{"formula": "Ga dangling bond with three N back-bonds plus an added Cl atom near the interface between SiO2 and GaN(1-100)", "case": "distance from interface 1 into the GaN: 0.6 Å", "xc": "HSE", "remark": "one site in one model", "net spin moment of the cell at charge 0 [μ_B]": 0.00, "shortest bond length of the Cl atom, to Ga, charge state 0 [Å]": 2.147, "intrinsic atomic orbital (IAO) partial charge of Cl in charge state 0 [e]": -0.22}
{"formula": "Si dangling bond (backed by three C) with added SH near the interface of Al2O3 on 4H-SiC(0001)", "case": "0.9 Å into the 4H-SiC from its (0001) silicon-face interface with Al2O3 (interface 1)", "xc": "HSE", "remark": "one site in one model; the passivant also bonds to other atoms; its depth differs with its charge", "net spin moment of the cell at charge 0 [μ_B]": 0.00}
{"formula": "regular O atom (as a self-trapping site) near the interface of amorphous Al2O3 on amorphous InGa3Zn2O8", "case": "1.9 Å from interface 2 in a-Al2O3, coordinated by 2 Al", "xc": "HSE", "remark": "one site in one model", "net spin moment of the cell at charge +2 [μ_B]": 0.00}
{"formula": "one F atom on free-standing monolayer h-BN with a four-atom hole (one N and its three neighbours)", "case": "permeation TS", "xc": "rev-vdW-DF2 on r2SCAN+rVV10 geometries", "remark": "bonds of the sheet break open", "net spin moment [μ_B]": 1}